DFT results

Rb2NbOF5 in I4mm by r2SCAN => volume 18.8 Å³ per atom
CeCuAl₃ in I4mm by r2SCAN => volume 19.0 Å³ per atom